Simulation summary

stannite Cu2HgSnSe4 in I-42m, Fe substituting for Sn, 1 in 4
functional: DFT-PBEsol
substitution energy: 0.91 eV

PbTi3O7 in P2_1/m, No. 11, silver-for-lead substitution, 1/4 substitution
functional: optB86b-vdW
net spin moment of the cell: 0.998 μB
largest spin moment on one atom: 0.379 μB

W3MoC4 in Imm2, (100) surface, 7.2 Å film
functional: DFT-HSE06
remark: doubtful: it includes the strain energy of another functional's geometry
surface energy: 4.15 J/m²

Ti7Fe4Co2 in C2/m
functional: EAM (force field)
shear modulus (Hill average): 55.01 GPa
Young's modulus (Hill average): 146.5 GPa
highest zone-centre vibration of the computed cell: 382.1 cm⁻¹
energy of mixing from Ti7Co6 and Ti7Fe6 in the R-3m structure: -3.100 meV/atom
Poisson's ratio (Hill average): 0.331
longitudinal speed of sound in a polycrystal: 6.030 km/s

BaIn4Sb2 in C2/m, (010) surface, 10.2 Å film
functional: PET-MAD-S 1.6 (machine-learned potential)
surface energy: 0.36 J/m²

ordered Sc0.125In0.125Al0.75N in P3m1, No. 156, neutral vacancy on the nitrogen sublattice (site 6 of 8), 64 atoms per supercell, pure elements as reference
functional: DFT-HSE06
remark: doubtful: it includes the strain energy of another functional's geometry
formation energy: 5.65 eV

VNi2Zn in P4/mmm, Al substituting for Zn, 1 in 8
functional: DFT-r2SCAN
lattice constant a: 2.571 Å
lattice constant c: 7.015 Å
mean distance from the doped site to its 12 nearest neighbours: 2.532 Å
change in volume per atom: 0.085 %

ordered Zr0.75Ti0.25Te2 in R-3m, No. 166, sheet, 3 monolayers
functional: rVV10
cleavage energy: 0.40 J/m²

Ca2Au2Al (1 0 0) in C2/c, No. 15, 14.8 Å thick film
functional: r2SCAN-L
work function: 2.65 eV

Fr2LaAgBr6 in Fm-3m, No. 225, neutral native lanthanum interstitial, supercell size: 40 atoms
functional: TASK
calculated widest gap near the Fermi level: 2.856 eV
calculated gap between filled and empty levels: 0.674 eV

SrCuSb in P63/mmc
functional: optPBE-vdW
density of states within about 0.2 eV of the Fermi level: 0.155 states/eV per atom

Y2SiSe in P4/mmm, neutral B interstitial, 32-atom cell, from the pure elements
functional: DFT-r2SCAN
remark: doubtful: it includes the strain energy of another functional's geometry
formation energy: 1.58 eV

CsAu2P in Cmcm
functional: MACE-MPA-0 (machine-learned potential)
bulk modulus: 28 GPa

ordered Si0.5Ge0.25Sn0.25 in P3m1, No. 156, neutral vacancy on the germanium sublattice (next to 1 Si and 3 Sn), supercell size: 36 atoms
functional: DFT-r2SCAN
mean outward shift of the defect site's first shell of neighbours: -0.411 Å
largest shift of a host atom: 0.474 Å

zinc-blende SnC, neutral vacancy on the tin sublattice, supercell size: 32 atoms
functional: DFT-r2SCAN
calculated widest gap near the Fermi level: 0.432 eV
calculated gap between filled and empty levels: 0.000 eV

Ir3Al4 in C2/m, No. 12
functional: BEEF-vdW
density of states within about 0.4 eV of the Fermi level: 0.402 states/eV per atom

UFe2B6 in Immm, neutral Fe vacancy, 27-atom cell
functional: DFT-PBEsol
density of states within about 0.4 eV of the Fermi level: 0.745 states/eV per atom
net spin moment of the cell: 0.000 μB
largest spin moment on one atom: 0.000 μB

CaRuGa2 in Pnma, No. 62
functional: r2SCAN+SOC
volume: 18.8 Å³ per atom

Pd13In3 in Amm2, No. 38
functional: DFT-r2SCAN
lattice constant a: 8.139 Å
lattice constant b: 7.596 Å
lattice constant c: 8.151 Å

YZrB4 (11-20) in P6/mmm, No. 191, 9.6 Å thick film
functional: DFT-PBEsol
work function: 3.40 eV

Fe4CoSi (1 1 0) in P4/mmm, No. 123, 7.9 Å thick film
functional: DFT-r2SCAN
net magnetic moment: 2.02 μB per atom

ordered Mg0.125Zn0.875O in I-42m, No. 121
functional: DFT-HSE06
calculated widest gap near the Fermi level: 2.716 eV
calculated gap between filled and empty levels: 2.716 eV

GaAl2P2Sb (1 0 0) in I-4m2, No. 119, 4.0 Å thick film
functional: DFT (LDA)
electron affinity: 3.86 eV

Pb2SnS3 (0 1 0) in Imm2, No. 44, 8.8 Å thick film
functional: DFT (LDA)
ionization potential: 3.99 eV